r²SCAN gives the (0001) surface plane of Ti2TaIn2C2 (No. 166) (slab: large) a r²SCAN ΔE_ads(H) of 0.14 eV.

r²SCAN predicts that the (0001) surface of Ir2Sn2Sb (P63/mmc) (slab: large) has a r²SCAN ΔE_ads(H) of -0.08 eV, a r²SCAN ΔE_ads(S) of -0.60 eV and an E_ads(H) − E_ads(S) (r2SCAN) of 0.52 eV.

r²SCAN gives the (0001) surface plane of Sc2Ta4Al7 (No. 166) (slab: large) a r²SCAN ΔE_ads(H) of -0.57 eV.

r²SCAN predicts that the (102) surface plane of Hf2CuZnGe2 (No. 26) has a r²SCAN ΔE_ads(H) of -0.39 eV.

r²SCAN predicts that the (10-11) surface plane of Ni3Se8 (No. 148) (slab: large) has a r²SCAN ΔE_ads(H) of -0.13 eV, a r2SCAN-calculated adsorption energy E_ads for OOH of 4.11 eV and a r2SCAN adsorption energy of H relative to that of OOH of -4.24 eV.

r²SCAN predicts that the (111) surface plane of Cu4NiGa3Te8 (No. 81) has a r²SCAN ΔE_ads(H) of -0.01 eV, a r2SCAN-calculated adsorption energy E_ads for CO of -0.78 eV and a r2SCAN adsorption energy of H relative to that of CO of 0.77 eV.

r²SCAN predicts that the (010) surface of NiB (Cmcm) (slab: large) has a r²SCAN ΔE_ads(H) of -0.06 eV, a r²SCAN ΔE_ads(S) of -0.96 eV and an E_ads(H) − E_ads(S) (r2SCAN) of 0.90 eV.

r²SCAN gives the (0001) surface plane of Pt2Ti3Mo2N4 (No. 164) (slab: large) a r²SCAN ΔE_ads(H) of -0.18 eV, a r2SCAN-calculated adsorption energy E_ads for OH of 0.23 eV and a r2SCAN adsorption energy of H relative to that of OH of -0.42 eV.

r²SCAN gives the (11-20) surface plane of Chevrel-phase UMo6S8 a r²SCAN ΔE_ads(H) of 0.49 eV.

r²SCAN predicts that the (0001) surface plane of Pt4ZnAl4Si3 (No. 160) (slab: large) has a r²SCAN ΔE_ads(H) of -0.52 eV.

r²SCAN gives the (20-1) surface plane of CrRh2Se4 (No. 12) a r²SCAN ΔE_ads(H) of -0.09 eV, a r²SCAN ΔE_ads(O) of 1.63 eV and an E_ads(H) − E_ads(O) (r2SCAN) of -1.72 eV.

r²SCAN predicts that the (10-10) surface plane of Ni3InC (No. 194) has a r²SCAN ΔE_ads(H) of -0.34 eV.